Computed values

Within DFT-r2SCAN, arsenic substituting for sulfur in PtRh$_2$S$_4$ (I4$_1$/amd) (substituted fraction x = 1/16) is found to have an electronic density of states near the Fermi level (within about 0.4 eV) of 0.498 states/eV per atom.
Mg$_2$BiN (R-3m) was studied in SOGGA11, where its electronic density of states near the Fermi level (within about 0.4 eV) equals 0.127 states/eV per atom.
Within DFT-r2SCAN, arsenic substituting for gallium in MnGaGe (P4/nmm) (substituted fraction x = 1/8) is found to have an electronic density of states near the Fermi level (within about 0.4 eV) of 0.453 states/eV per atom, a spin polarization near E$_F$ of 8.52 %, a total spin magnetic moment of the cell of 19.86 Bohr magnetons and a maximum local spin moment of 2.662 Bohr magnetons.
Within mTASK, Ca4AuAg2In (R-3m) is found to have an electronic density of states near the Fermi level (within about 0.4 eV) of 0.398 states/eV per atom.
Within optB88-vdW, a neutral Ir vacancy in CuIrCl6 (C2/m) (32-atom cell) is found to have an electronic density of states near the Fermi level (within about 0.4 eV) of 1.015 states/eV per atom, a spin polarization near E$_F$ of -4.27 %, a total spin magnetic moment of the cell of 1.622 Bohr magnetons and a maximum local spin moment of 0.363 Bohr magnetons.
Indium substituting for aluminum in Nb$_2$WAlC$_2$ (P6$_3$mc) (substituted fraction x = 1/8) was studied in DFT-PBEsol, where its electronic density of states near the Fermi level (within about 0.4 eV) equals 0.393 states/eV per atom.
Within DFT-r2SCAN, zinc substituting for vanadium in A15 V$_3$Co (substituted fraction x = 1/24) is found to have an electronic density of states near the Fermi level (within about 0.4 eV) of 0.874 states/eV per atom.
La$_3$Pd$_2$CuIn$_3$ (P31m) was studied in DFT-HSE06, where its electronic density of states near the Fermi level (within about 0.4 eV) equals 0.509 states/eV per atom.
Within DFT-HSE06, silicon substituting for aluminum (next to 11 Al and 1 Ni) in NiAl$_8$ (I4/mmm) (substituted fraction x = 1/24) is found to have an electronic density of states near the Fermi level (within about 0.4 eV) of 0.313 states/eV per atom.
2H-NbS$_2$ (P6$_3$/mmc) was studied in TM, where its electronic density of states near the Fermi level (within about 0.4 eV) equals 0.708 states/eV per atom.
Ti$_6$ZnBi (Pm-3) was studied in HSE03, where its electronic density of states near the Fermi level (within about 0.4 eV) equals 1.141 states/eV per atom.
Scandium substituting for tantalum in ordered Ta$_{0.2}$Nb$_{0.8}$ (I4/m) (substituted fraction x = 1/5) was studied in HSEsol, where its electronic density of states near the Fermi level (within about 0.4 eV) equals 1.098 states/eV per atom.
Calcium substituting for strontium in Sr$_2$Ir$_3$CuGa$_4$ (P-4m2) (10% Ca-doped) was studied in DFT-r2SCAN, where its electronic density of states near the Fermi level (within about 0.4 eV) equals 0.428 states/eV per atom.
Within DFT-PBEsol, a neutral calcium-site vacancy in CaPd$_2$O$_4$ (I4$_1$/a) (calculated in a cell of 28 atoms) (remark: doubtful: it relaxed to a cell whose proportions differ from the given one's by over 8%) is found to have an electronic density of states near the Fermi level (within about 0.4 eV) of 0.793 states/eV per atom.
ordered Nb$_3$Al$_{0.5}$Ga$_{0.5}$ (Pm-3) was studied in LAK, where its electronic density of states near the Fermi level (within about 0.4 eV) equals 1.203 states/eV per atom.
ScMnFe$_4$ (F-43m) was studied in DFT-r2SCAN, where its electronic density of states near the Fermi level (within about 0.4 eV) equals 1.119 states/eV per atom, its spin polarization near E$_F$ equals -59.91 % and its maximum local spin moment equals 3.845 Bohr magnetons.
YbCoIn5 (P4/mmm) was studied in HISS (remark: doubtful), where its electronic density of states near the Fermi level (within about 0.4 eV) equals 0.336 states/eV per atom.
Within DFT (LDA), indium substituting for silicon (next to 6 Pd and 3 Sc) in ScHfPd$_4$Si$_2$ (Amm2) (substituted fraction x = 1/8) is found to have an electronic density of states near the Fermi level (within about 0.4 eV) of 0.478 states/eV per atom.
Within DFT-PBEsol, gallium substituting for germanium in La$_5$Rh$_2$Ge (Fmmm) (substituted fraction x = 1/4) is found to have an electronic density of states near the Fermi level (within about 0.4 eV) of 0.934 states/eV per atom.
Within GAM, CuNi$_5$Te$_8$ (I-4m2) is found to have an electronic density of states near the Fermi level (within about 0.4 eV) of 0.673 states/eV per atom.
Within DFT-PBEsol, neutral interstitial oxygen in NbPt$_8$ (I4/mmm) (calculated in a cell of 27 atoms) is found to have an electronic density of states near the Fermi level (within about 0.4 eV) of 0.765 states/eV per atom.
MnFeZrSi₂ (I4̄m2) was studied in DFT (LDA), where its electronic density of states near the Fermi level (within about 0.4 eV) equals 0.752 states/eV per atom, its spin polarization near E$_F$ equals -30.29 % and its maximum local spin moment equals 2.129 Bohr magnetons.
Within r2SCAN+rVV10+SOC, hafnium substituting for lanthanum (14-fold site) in La$_2$Pd$_3$NiGa$_2$ (P3m1) (substituted fraction x = 1/8) is found to have an electronic density of states near the Fermi level (within about 0.4 eV) of 0.553 states/eV per atom.
Within DFT-r2SCAN, a neutral titanium-site vacancy (site 5 of 5) in WTi$_5$C$_4$Si$_2$ (P3m1) (calculated in a cell of 48 atoms) is found to have an electronic density of states near the Fermi level (within about 0.4 eV) of 0.315 states/eV per atom.
Mg$_3$Y$_3$CuZnAl (P-6) was studied in HSEsol, where its electronic density of states near the Fermi level (within about 0.4 eV) equals 0.535 states/eV per atom.
Within HSE03, TaCu$_2$Al (P4/mmm) is found to have an electronic density of states near the Fermi level (within about 0.4 eV) of 0.413 states/eV per atom.
Barium substituting for tantalum in WC-type TaN (substituted fraction x = 1/18) was studied in BEEF-vdW, where its electronic density of states near the Fermi level (within about 0.4 eV) equals 0.198 states/eV per atom.
Within rVV10, TaW$_3$S$_2$Se$_6$ (P-6m2) is found to have an electronic density of states near the Fermi level (within about 0.4 eV) of 0.185 states/eV per atom, a Voigt–Reuss–Hill shear modulus of 30.90 GPa, a Young's modulus E in the Hill approximation of 77.48 GPa, an elastic stiffness coefficient c$_{11}$ of 175.5 GPa, an elastic stiffness coefficient c$_{12}$ of 46.58 GPa and an elastic stiffness coefficient c$_{13}$ of 12.76 GPa.
Phosphorus substituting for boron in HfCo$_2$B$_2$ (I4/mmm) (substituted fraction x = 1/10) was studied in DFT (LDA), where its electronic density of states near the Fermi level (within about 0.4 eV) equals 0.472 states/eV per atom.
Within HISS, TiAuIn$_2$ (P4/mmm) is found to have an electronic density of states near the Fermi level (within about 0.4 eV) of 0.449 states/eV per atom.
Within DFT-r2SCAN, MgNb17C9 (Cm) is found to have an electronic density of states near the Fermi level (within about 0.4 eV) of 0.469 states/eV per atom.
Within DFT-r2SCAN, a neutral copper-site vacancy in BaCuZnAl (R3m) (calculated in a cell of 32 atoms) is found to have an electronic density of states near the Fermi level (within about 0.4 eV) of 0.531 states/eV per atom.